First-principles data

Task: estimate the r2SCAN+rVV10 result for Pm-3m TlCl(110) on R-3m Sb2Te2Se(0001).
Answer: interface separation energy 0.302 J/m^2, smallest cross-interface atomic separation 3.51 Å and potential step due to the interface dipole 0.0228 eV

Q: What does r2SCAN+rVV10 give for a WC (11$\bar{2}$0)/AgGaTe$_2$ (101) stack (remark: this method failed a lab check: work of separation)?
A: The interface separation energy is 1.85 J/m^2.

Task: estimate the r2SCAN result for Ti$_6$Ga$_2$H (P$\bar{3}$m1).
Answer: volume 14.5 Å³ per atom

Task: estimate the r2SCAN+rVV10 result for Fm-3m Al(111) on R-3m BaGeF6(11-20).
Answer: smallest cross-interface atomic separation 2.80 Å and potential step due to the interface dipole 0.122 eV